Simulation summary

Nb1 Si4 Ti1(110) (space group F222, #22), 6.2 Å slab by DFT (PBEsol) → surface energy σ 2.67 J m⁻²
Ni1 Ru1(101) (space group P4/mmm, #123), 4.2 Å slab by DFT (PBE) → E_vac − EF 5.14 eV
SrGa2H2 (space group P-3m1), neutral Ga vacancy, 30-atom cell, from the pure elements by r2SCAN+D4 (remark: doubtful: it includes the strain energy of another functional's geometry) → formation energy 2.74 eV
O6 Sn1 Sr2 Ti1 (space group I4/m, #87) by DFT (PBE) → cell volume per atom 13.0 Å3/atom